DFT results

HSE06 on r²SCAN geometries run on amorphous Ga-Zn oxide (Ga:Zn = 2:1), Ga atom (with a share of the trapped electrons; neighbours O at 1.86, 1.86 and 2.10 Å; nearest metal Ga at 2.38 Å; 2.36 Å from the defect) at interstitial H (charge -1; as a hydroxyl; nearest metals Ga at 2.4 Å, Ga at 2.4 Å, Ga at 2.5 Å, Ga at 2.5 Å and Ga at 2.6 Å) (remark: such values missed their lab check; a learned potential made the glass; metals trap two of the electrons, and in HSE06 such forms are almost never as stable as charge +1) finished: quadrupole coupling C_Q of ⁷¹Ga = 35.2 MHz, field-gradient asymmetry η = 0.18
HSE06 on r²SCAN geometries run on a-InGaZnO (In:Ga:Zn = 1:1:2), Zn atom (bonded to 4 O at 1.91 to 2.23 Å), quenched structure 1, no defects (remark: such values missed their lab check; a learned potential made the glass) finished: quadrupole coupling C_Q of ⁶⁷Zn = 31.9 MHz
r²SCAN+rVV10 run on partially Cl-substituted Si(100)-(2×1):H (one H per dimer atom, 0.8 H nm⁻² exchanged for Cl), 1.18 nm² supercell finished: mean Bader charge before the modification (surface Si bonded to 1 Cl of the added atoms) = 0.68 e, mean Bader charge after the modification (surface Si bonded to 1 Cl of the added atoms) = 0.61 e, mean length of the intact back bonds to Si before the modification (surface Si bonded to 1 Cl of the added atoms) = 2.373 Å, mean length of the intact back bonds to Si after the modification (surface Si bonded to 1 Cl of the added atoms) = 2.373 Å
hybrid DFT (HSE06) run on quartz (SiO2) (P3221, No. 154), Cu_{Si} center, Q = -1, S = 1, ~C2 finished: net spin on all the Cu atoms = 1.15 electrons, net spin on all the O atoms = 0.82 electrons, net spin on all the Si atoms = 0.03 electrons
DFT (r2SCAN) run on wurtzite AlN with Fe on 16.7% of the cation sites, stress-free, one quasi-random Al40Fe8N48 cell, single domain (remark: not checked against measurements; an electronic state is unsure) finished: elastic constant C11 = 375 GPa, elastic constant C12 = 140 GPa, elastic constant C13 = 115 GPa, elastic constant C33 = 355 GPa, elastic constant C44 = 109 GPa
r²SCAN+rVV10 on rev-vdW-DF2 geometries run on Y adatom on a free-standing 1H-NbS2 monolayer containing a single top-layer S vacancy (remark: this method missed its lab check; noisy, as this method makes the sheet falsely magnetic; a site away from the opening is lower) finished: binding energy (at its deepest site, against the free atom, positive if bound) = 6.68 eV, energy relative to an adatom on the pristine sheet (at its deepest site) = 0.34 eV
RPBE//rev-vdW-DF2 run on Rh(CH2CHCH2)(CH2CHCH)* fragmentation step giving Rh(CH2CHCH2)* + CH2CHCH* on a RhAl(110) slab with an Al/Rh mixed termination (remark: this method puts whole depositions too far uphill) finished: reaction energy (each species adsorbed separately) = 0.91 eV
HISS run on oxygen interstitial (O_i) in amorphous InGaZnO4, at a site where it rests at charge 0 as a peroxide ion, with O bonded to Ga at 2.00 Å, Zn at 2.28 Å, and O bonded to Ga at 1.93 Å, Zn at 2.14 Å, In at 2.43 Å, Fermi level at the conduction band minimum, against ½O2 (remark: a learned potential made the glass; not checked against measurements, and a related check on crystals missed; a single hole may be bound too weakly; one site in one model; a lower form of another sort isn't counted) finished: formation energy (charge -1) = 0.18 eV
ωB97M-V//ωB97X-D3(BJ) run on reaction ReF4⁺(g) → ReF3(g) + F⁺(g) (remark: not checked against measurements) finished: dissociation energy at 0 K = 12.18 eV
r²SCAN+rVV10 with PBEsol's Born charges and ε∞ run on CaZrO3 (perovskite), (111)-oriented film under 0% biaxial strain, space group P21/c, pseudocubic axes with a ≤ b ≤ c, single domain, 0 K, constant strain (remark: not checked against measurements) finished: lowest principal static permittivity = 30.7, middle principal static permittivity = 32.6, highest principal static permittivity = 53.4
HSE06 (partly with r²SCAN force constants) + T-matrix and Boltzmann transport run on cubic GaAs, Ta_{Ga} center, uncharged, 2 unpaired e⁻ (remark: the same calculation in r2SCAN missed its lab check; leaves out scattering by the defect's spin or reorientation; from a small supercell, whose images affect the defect strongly) finished: lattice thermal conductivity at 300 K (1e17 defects/cm³) = 46.1 W/(m K), lattice thermal conductivity at 300 K (1e18 defects/cm³) = 45.5 W/(m K), lattice thermal conductivity at 300 K (1e19 defects/cm³) = 40.9 W/(m K), lattice thermal conductivity at 300 K (1e20 defects/cm³) = 26.8 W/(m K), lattice thermal conductivity at 300 K (1e21 defects/cm³) = 11.1 W/(m K)
r²SCAN+rVV10 run on tetragonal (P42/nmc) HfO2 with Ta on 6.25% of the cation sites and N on 3.12% of the anion sites, stress-free, one quasi-random Hf30Ta2O62N2 cell (remark: not checked against measurements; the tetragonal cell is distorted, and is tetragonal only on average) finished: mean optical permittivity = 4.85
r²SCAN+rVV10 run on a-SiOC (9 at.% C, H-free, Si42C10O64 supercell), one H2O molecule, passing through a ring of 7 Si and 7 O at one periodic cell's bottleneck, centred 2.28 Å from the nearest atom of the undisturbed structure, closest contact 1.88 Å between H of the gas and O of the glass (remark: not checked against measurements; the glass is a bond-switching model; for the intact gas, which may also react with the glass) finished: barrier to permeation (highest point of the easiest path through the glass, relative to the free gas) = 0.08 eV, barrier to diffusion (highest point of the easiest path through the glass, relative to the lowest site) = 1.00 eV, zero-point correction to the barrier to permeation = 0.11 eV
RPBE//r²SCAN+rVV10 run on otherwise H-saturated Si(001)(2×1), reaction SiH2Cl* + H* → SiH2* + HCl(g) (elimination from an adsorbed fragment; the group's Cl leaves with the other site's H) at the two atoms of one dimer (Ge-SiH2Cl and Ge-H), 2.36 nm² supercell (remark: not checked against measurements) finished: reaction energy (to the separated products, at the best site found) = 1.65 eV
rev-vdW-DF2 run on formation of 2 H* from surface-bound H2 on the (0001) facet of Ru with an adlayer of 2.5 acetylacetonate ligands per nm², 1.59 nm² cell, acac: acetylacetonate finished: H-H distance in the transition state (breaking bond) = 1.05 Å, magnitude of the transition state's imaginary frequency (rigid slab) = 519 cm-1, net Bader charge on the adsorbate in the transition state = -0.12 e, zero-point correction to the forward barrier = -0.06 eV
rev-vdW-DF2 run on an adlayer of CH3C on Hf/N-terminated HfN(100), 1.03 nm² cell (remark: the program warned about an electronic state) finished: work function (9.7 per nm²) = 3.23 eV, mean Bader charge per adsorbate (9.7 per nm²) = -0.46 e
CCSD(T)//PBE0-D3(BJ) run on the gas-phase reaction Si(NCO)4 + HF → SiF(NCO)3 + HNCO (remark: not checked against measurements; the barrier from the reactants' complex may be much higher) finished: activation enthalpy at 298 K (one step, from separated reactants) = 100.5 kJ/mol
HSE06 (relaxed in HSE06) run on hydrogen interstitial (H_i) in amorphous Ga2O3, Fermi energy at EC, chemical potential set by ½H2 (remark: a learned potential made the glass; the activation energy is too high, to judge by measurements) finished: standard deviation over samples of the lowest formation energy plus long-range migration barrier (charge +1) = 0.08 eV
r²SCAN+rVV10 run on Si2H6 adsorbed on the hydroxylated (10-10) surface of wurtzite ZnO carrying 3.0 terminal OH, 3.0 bridging OH and 3.0 H2O per nm², non-dissociative adsorption, θ = 0.75 nm⁻² (remark: not checked against measurements) finished: adsorption energy (negative if bound) = -0.49 eV
DFT-PBEsol run on 4H-SiC(0001), with one OH on each top Si atom, band of the umbrella of CH3 bonded to Si (3 modes per cell) at the reacting site after the step O-H* + SiMe3(NMe2) → O-SiMe3* + HNMe2, 1.0 nm² cell (remark: not checked against measurements; an idealized termination; the product may have lower forms) finished: infrared intensity (per cell, field normal to the surface) = 36 km/mol
r²SCAN+rVV10 run on Ga(acac)3 on hydroxylated α-Al2O3(0001) (15.3 bridging OH/nm²), non-dissociative adsorption, θ = 0.73 nm⁻² (remark: not checked against measurements) finished: adsorption energy (negative if bound) = -1.06 eV
r²SCAN+rVV10 run on a free-standing (011) film of 8 cation layers cut from polar orthorhombic (Pca21) HfO2, polar axis c, with 2 × (O replaced by 2 F) on each face per 37 Å² cell (remark: not checked against measurements; the k-mesh can miss a band edge) finished: electron affinity (from the bulk band edge, polarization's positive face) = 3.79 eV, electron affinity (from the bulk band edge, polarization's negative face) = 5.74 eV
rev-vdW-DF2 run on breakdown of CCHCC(C)O already adsorbed on iridium (211) into CCHC* and CCO* (remark: this method missed its lab check) finished: activation barrier from the adsorbed reactant = 0.91 eV
DD-RSH-CAM run on alpha-As2Te3, P_{As} center, Wyckoff position 4i, 3-fold coordinated by Te, average bond length 2.67 Å finished: distance from the P atom to its nearest neighbour, Te (charge 0) = 2.49 Å, displacement of the P atom from the lattice site (charge 0) = 0.12 Å
DFT (r2SCAN) run on Al9Co2Sr (P6/mmm, No. 191), r2SCAN-relaxed structure finished: product ρλ of resistivity and mean free path (constant mean free path, along a) = 43.4 ×10⁻¹⁶ Ω m², product ρλ of resistivity and mean free path (constant mean free path, along c) = 23.2 ×10⁻¹⁶ Ω m², product ρλ of resistivity and mean free path (constant mean free path, from the conductivity's mean over directions) = 33.7 ×10⁻¹⁶ Ω m²
optB88-vdW//rev-vdW-DF2 run on the reaction SiClI3* → SiI3* + Cl* on Si-terminated C54-TiSi2(111) (remark: the same calculation in rev-vdW-DF2 missed its lab check; only an estimate, as no saddle converged) finished: activation barrier from the adsorbed reactant = 0.40 eV, energy of the transition state relative to the gas-phase reactant = -0.41 eV
ωB97X-D3(BJ) run on gas-phase reaction WF6 + SiH(OSiH3)3 → WHF5 + SiF(OSiH3)3, second reactant: a molecular model of a hydride; surface modeled: silica finished: W-H distance (new bond in the first product) = 1.71 Å, W-H Mayer bond order (new bond in the first product) = 0.95, Hirshfeld charge on the W in the first product = 0.91 e, Si-F distance (new bond in the second product) = 1.58 Å, Si-F Mayer bond order (new bond in the second product) = 1.22, Hirshfeld charge on the Si at the reaction site in the second product = 0.63 e
transition-state theory on r²SCAN+rVV10 run on vitreous GeS2, reaction Ge-S + H2O → Ge-OH + H-S of one molecule with one Ge-S bond, attack on the Ge of an GeS3 unit at one 2.15 Å bond chosen for a low saddle point, leaving S shared by 2 Ge with a bridging angle of 105° (remark: not checked against measurements; a learned potential made the glass; the attacked bond doesn't fully break; no tunnelling or back reaction) finished: log10 of the prefactor in s⁻¹ (including the zero-point term, 900 °C) = 13.4
PBEsol ΔSCF on r²SCAN+rVV10 geometries run on pristine Mo(110), N atom (in C10H24MoN3; bonded to 2 C and Mo) of reacted Mo(NtBu)2(NMe2)2 (split into C10H24MoN3 (on Mo) and C2H6N (on Mo)), surface concentration Γ = 0.65 nm⁻² (remark: its lab check passed, but had no case like this; other products may be lower) finished: core-level N 1s binding energy (from the Fermi level, calibrated to one measured line) = 398.16 eV
optB88-vdW//rev-vdW-DF2 run on CH3CHCH2(ads) on NbSi2(10-12) with Si termination (remark: the same calculation in rev-vdW-DF2 missed its lab check on binding energies) finished: harmonic free energy of adsorption at 10 Pa (200 °C) = 0.30 eV, harmonic free energy of adsorption at 10 Pa (300 °C) = 0.58 eV, harmonic free energy of adsorption at 10 Pa (400 °C) = 0.85 eV
DFT (r2SCAN) run on zincblende CdTe, H_{i} center, lowest formation energy configuration for each q (remark: not checked against measurements) finished: lowest principal value of the elastic dipole (positive if it expands the crystal) (charge +1, Fermi level at the valence band top) = 5.1 eV, middle principal value of the elastic dipole (positive if it expands the crystal) (charge +1, Fermi level at the valence band top) = 5.1 eV, highest principal value of the elastic dipole (positive if it expands the crystal) (charge +1, Fermi level at the valence band top) = 6.0 eV
PBE0-D3(BJ)//ωB97X-D3(BJ) run on gaseous GaCl(OEt), name: chloro(ethoxo)gallium (remark: not checked against measurements) finished: vertical ionization energy = 8.64 eV, adiabatic ionization energy = 7.56 eV, vertical electron affinity = 1.87 eV, adiabatic electron affinity = 2.60 eV, anion vertical detachment energy = 3.18 eV